First-principles data

[RPBE//r2SCAN+rVV10] Ir(111) + 3.9 F nm⁻² (terrace), etch step *IrF + *F → IrF2(g) (the Ir is an adatom, and takes F from the terrace), surface area of 1.02 nm² per cell (remark: not checked against measurements; the open-shell product is less sure): reaction energy including product desorption = 3.14 eV, desorption energy of the gaseous product relative to its most stable adsorbed state found = 2.84 eV
[rev-vdW-DF2] MoF3 adsorbed on the Mo (321) facet (remark: this method missed its lab check on binding energies; some starts fell apart, so it may be short-lived): Gibbs adsorption energy within the harmonic approximation at 200 °C and 10 Pa = -3.77 eV, Gibbs adsorption energy within the harmonic approximation at 300 °C and 10 Pa = -3.48 eV, Gibbs adsorption energy within the harmonic approximation at 400 °C and 10 Pa = -3.20 eV
[ωB97X-D3(BJ)] TaBr5 + HCl → TaBr4Cl + HBr (gas-phase protonolysis): R_Ta–Br (reacting bond in reactant 1) = 2.46 Å, Mayer bond order of the reacting Ta-Br bond in the first reactant = 1.15, Hirshfeld charge q_Ta in reactant 1 = 0.48 e, d(H–Cl) of the reacting bond in the second reactant = 1.28 Å, H-Cl Mayer BO (reacting bond, reactant 2) = 0.99
[LAK] C on O's site in a stack of monoclinic HfO2(001) between TaC(001) electrodes, 1.3 Å from the electrode's outer plane at interface 1, at a site bonded to 2 Hf + 1 Ta, 7.5×10¹³ per cm² (remark: one site in one model; the defect moves or rebonds away from this site; another form of the defect shifts it differently; only its sign was checked against measurements): change in n-type Schottky barrier height, ΔSBH_n (positive with rising EWF) = 0.04 eV